Computed values

Task: estimate the rev-vdW-DF2 result for Mo3WSe4Te4 (space group P-6m2, #187) (ε_biax = +1% in the (0001) plane).
Answer: lattice strain perpendicular to the (0001) planes -0.493 %